According to DFT-r2SCAN, a substitutional nitrogen impurity (N_O) in an amorphous oxide of Ga and Zn in the atomic ratio 1:5 (charge -1, as a nitride ion, with N bonded to Zn at 1.88 Å, Zn at 1.93 Å, Zn at 1.96 Å, Zn at 2.11 Å) (remark: a learned potential made the glass) has a highest harmonic vibrational frequency of the defect atoms (host fixed) of 589 cm⁻¹ and a net charge on that N (Bader partitioning) of -1.48 e.